formula, symmetry, case, method, remark, result
Co, P63/mmc, "cleavage through a sheet of La on Co sites in the (0001) plane, 4.78 La per nm² or 1 per 4 primitive cells of the plane, neutral cell, cut between atomic planes 1.98 Å apart, with La in the crystal before cleaving", DFT (PBEsol), -, Bader charge of La 0.66 e; shortest La-Co distance 2.457 Å; magnetic moment of La 0.14 μB; expansion normal to the sheet 0.43 Å
an extra La atom in amorphous SrTiO3, -, "charge +3, mean over cells' lowest sites", r2SCAN meta-GGA, a learned potential made the glass, Bader charge of La 2.19 e; net spin moment 0.0 μB
interstitial La atom in normal-density a-SiO2 generated by bond switching, -, "charge state +3, ground-state site in each structural model, averaged over models", r2SCAN meta-GGA, the glass is a bond-switching model, Bader charge of La 2.35 e; net spin moment 0.0 μB
TaN, P-62m, "La migration by the vacancy mechanism, on Ta's site, paired with a vacancy of Ta", r2SCAN meta-GGA, a structure wasn't relaxed in its final electronic state, Bader charge of La (at the transition state) 1.20 e; magnetic moment of La (at the transition state) 0.02 μB; relaxation volume (at the transition state) 15.7 Å³; shortest La-N distance (at the transition state) 2.23 Å